We ran B1WC on monoclinic KBrI6 in No. 12 and found that its computed band gap is 1.93 eV. We ran RS-DDH on tetragonal CaB2S4 in No. 87 and found that its computed band gap is 4.26 eV.